r2SCAN+SOC predicts that LaYPd2 in Amm2, orthorhombic has a formation energy of -0.88 eV per atom.
DFT (r2SCAN) predicts that YCuOSe in P4/nmm, tetragonal (at p = 10 GPa) has a ΔV/V of -8.817 %.
hybrid DFT (HSE06) gives Cs2KRbAu4Se4 in Imm2, orthorhombic a calculated Eg (direct) of 2.887 eV.
optB88-vdW gives Ta2MoIr in P4/mmm, tetragonal a density of states N(E) averaged over approximately EF ± 0.2 eV of 0.633 states/eV per atom and an average Fermi velocity of 4.666 10⁵ m/s.